GdCuGa2 in Cmmm
functional: WC
DOS within ~0.2 eV of E_F: 0.603 states/eV per atom
spin polarization around the Fermi energy: -8.98 %
maximum spin magnetic moment on a single atom: 6.977 Bohr magnetons

AlAu2 in I4/mmm, at the lattice parameters of ScAu2
functional: LAK
DOS within ~0.2 eV of E_F: 0.299 states/eV per atom
⟨v_F⟩: 11.02 10⁵ m/s

ZrTaSi2 in P21/m
functional: PBEsol
DOS within ~0.2 eV of E_F: 0.441 states/eV per atom

MnNbP2 in P-3m1, at a pressure of 4.5 GPa
functional: LDA+SOC
DOS within ~0.2 eV of E_F: 0.605 states/eV per atom
maximum spin magnetic moment on a single atom: 1.694 Bohr magnetons